Computed values

MoI₄ on O/Mo(110) at an O precoverage of 10.7 atoms/nm², 1.12 nm² cell by rev-vdW-DF2 (remark: the layer rearranges into a higher form than its reference, and a lower one may exist; it may split as it lands; the layer has a lower arrangement that the search missed) => shortest Mo_ads–Mo_surf distance 2.63 angstrom, closest I(ads)–Mo(surf) contact 2.90 angstrom, longest Mo–I bond in the adsorbed species 2.83 angstrom